DFT-r2SCAN predicts that an O atom (neighbours Ga at 1.88 Å (which has 3 O), Zn at 1.97 Å (4 O), Zn at 2.03 Å (5 O), In at 2.20 Å (5 O); 3.29 Å from the defect) at an O vacancy holding one H (charge 0; as H on metal; the missing O was bonded to 1 In, 1 Ga and 2 Zn; nearest metals Zn at 2.0 Å, Zn at 2.0 Å, Ga at 2.5 Å, In at 2.6 Å and Ga at 3.3 Å) in am-InGaZnO4 (remark: not checked against measurements; a learned potential made the glass; this form is never the stable one in HSE06) has a ¹⁷O isotropic hyperfine coupling constant of -55.8 MHz, a smallest-magnitude principal value of the ¹⁷O hyperfine tensor of -45.8 MHz, an intermediate-magnitude principal value of the ¹⁷O hyperfine tensor of -46.0 MHz and a largest-magnitude principal value of the ¹⁷O hyperfine tensor of -75.7 MHz.
HSE06 on r2SCAN geometries gives an O atom (neighbours Ga at 1.83 Å (which has 3 O), Ga at 1.88 Å (4 O), Zn at 1.96 Å (4 O); 3.01 Å from the defect) at an O vacancy holding one H (charge 0; as H on metal; the missing O was bonded to 2 Ga and 1 Zn; nearest metals Zn at 1.7 Å, Ga at 2.1 Å, Ga at 2.1 Å, Ga at 3.4 Å and Zn at 3.4 Å) in amorphous gallium-zinc oxide (1:2 Ga:Zn) (remark: not checked against measurements; a learned potential made the glass; it may ionize in a larger cell; this form is never the stable one in HSE06) a ¹⁷O isotropic hyperfine coupling constant of -65.3 MHz, a smallest-magnitude principal value of the ¹⁷O hyperfine tensor of -57.3 MHz, an intermediate-magnitude principal value of the ¹⁷O hyperfine tensor of -57.5 MHz and a largest-magnitude principal value of the ¹⁷O hyperfine tensor of -81.1 MHz.